Crystal	Symmetry	System	Theory	Remark	Isotropic ⁶⁹Ga hyperfine coupling a [MHz]	Axial ⁶⁹Ga hyperfine coupling b (A∥ = a + 2b) [MHz]
gallium nitride	-	complex formed by a cadmium substitutional on gallium and a cadmium substitutional on gallium, charge -1, spin 1/2, about Cs symmetry, nucleus: Ga with 4 N at 1.92 to 1.96 Å, 5.04 Å from the atom with the most spin, mean of 2 alike	DFT-HSE06	the isotropic part lacks core polarization	-10.2	1.06
beta-Ga2O3	C2/m	Tc on Ga's site, charge +3, spin 1/2, on the Ga site with 4 O at a mean 1.84 Å, about Cs symmetry, nucleus: Ga with 4 O at 1.81 to 1.97 Å, 3.16 Å from the atom with the most spin, mean of 2 alike	r2SCAN on HSE06 geometries	the isotropic part lacks core polarization; in a test radical the isotropic part was over 25% off the all-electron value	42.9	4.59